Computed values

Crystal  Space group  Case  Functional  Remark  Formation energy [eV/atom]
AlTe₆Ti₃  #148  -  DFT (PBEsol)  -  -0.61
Ag₂GeNiSe₄  #31  -  DFT (r2SCAN)  -  -0.18
CuGa₃NiPdY₃  #174  -  SevenNet-0 (machine-learned potential)  doubtful: it relaxed to a cell whose proportions differ from the given one's by over 8%  -0.69
BCMg₄  #164  P-3m1 order with 100% unlike pairs  PET-OMat-S (machine-learned potential)  -  0.08
AsInPbCl6  P312  -  SevenNet-0 (machine-learned potential)  -  -0.95
GeNb₅  #189  -  DFT (PBEsol)  -  0.06
CSiTa₃  #63  -  rVV10  doubtful: it includes the strain energy of another functional's geometry  -0.53
Ca₂N₂S  #15  -  SevenNet-0 (machine-learned potential)  doubtful  -1.19